Calculated properties

At the PBEsol level, the (11-20) surface of Sn2GeSi [P3m1] (6.4 Å film, hydrogen-capped) shows an electron affinity of 3.31 eV. At the PBEsol level, the cobalt zinc telluride CoZnTe$_2$ [P$\bar{4}$m2] (under +3% of biaxial strain in the (001) plane) shows a lattice constant a of 4.286 Å and a lattice constant c of 5.654 Å. At the PBEsol+D3 level, a (11$\bar{2}$0)-oriented surface of gallium aluminum nitride GaAl$_2$N$_3$ [P$\bar{3}$m1] (8.7 Å film) shows an ionization energy of 4.70 eV. According to PBE+D3(BJ), a neutral P vacancy defect ($\mathrm{Vac_{P}}$) (site 6 of 6) in gallium aluminum phosphide GaAl$_5$P$_6$ [Pm] (24-atom cell, from the pure elements) (remark: doubtful: it includes the strain energy of another functional's geometry) has a formation energy of 4.16 eV. According to PBE+D3, a substitutional Bi impurity at the Mg site ($\mathrm{Bi_{Mg}}$) (site 2 of 3) in ordered Mg$_{0.375}$Zn$_{0.625}$O [Imm2] (1 in 6) (remark: doubtful: it includes the strain energy of another functional's geometry) has a substitution energy of 5.15 eV. At the WC level, a (1 0 0)-oriented surface of ordered Sn$_{0.6}$Ge$_{0.4}$ [P4/mbm] (12.0 Å film) (remark: doubtful: it includes the strain energy of another functional's geometry) shows a surface energy of 0.45 J/m2. At the rev-vdW-DF2 level, PtSe$_2$Te$_2$Ti [Cm] shows a density of states within about 0.2 eV of the Fermi level of 0.255 states/eV per atom. According to PBEsol, the (010) surface of Zr2Ti2VN5 [Imm2] (6.5 Å film) has a work function of 2.76 eV. According to PBE, the (110) surface of WMoGe2Si2 [C2/m] (9.1 Å film) has a mean distance to the nearest neighbour of 2.593 Å, a distance between the film's outermost nuclei of 8.131 Å and a shortest distance between two atoms of 2.535 Å. According to SevenNet-0 (machine-learned potential), intermetallic Pt$_3$Au [Pm$\bar{3}$m] has a volume of 16.3 Å³/atom. According to PW91, a sheet of SnGeS4 has a hole mass (harmonic mean over directions) of 0.462 m_e. At the LDA level, a neutral Fe vacancy defect ($\mathrm{Vac_{Fe}}$) in intermetallic MnFe [Pm$\bar{3}$m] (32-atom cell, Fe-rich) shows a formation energy of 2.06 eV. According to PBEsol, Mg6CdHgZn4O12 [P1] has a density of 5.010 g/cm³, a mean distance to the nearest neighbour of 1.987 Å, a lattice constant a of 6.224 Å, a lattice constant b of 6.224 Å, a lattice constant c of 8.833 Å and a mean distance from Cd to its 4 nearest neighbours of 2.181 Å. At the LDA level, a (1 0 0)-oriented surface of hafnium germanate [Cmmm] (6.5 Å film) shows an ionization energy of 8.37 eV. At the PBEsol level, the hafnium titanium tin oxide Hf$_2$TiSnO$_8$ [Cm] shows an energy of mixing from HfTiO4 and HfSnO4 in the C2/m structure of 11.65 meV/atom. At the PBEsol level, a neutral interstitial Cu atom ($\mathrm{Cu_{i}}$) in lanthanum yttrium lutetium oxide La$_2$Y$_2$Lu$_2$O$_9$ [P3m1] (45-atom cell) (remark: doubtful) shows a calculated widest gap near the Fermi level of 1.823 eV.